First-principles data

With r²SCAN, we obtain for Sc₄GeS₃ (space group I4/mmm) (element: Sc) a principal EFG component Vzz at Sc of -3.99 10²¹ V/m², a scandium quadrupole asymmetry parameter of 0.02, a CQ(⁴⁵Sc) of 21.24 MHz and a highest Sc-45 NQR transition frequency of 4.55 MHz.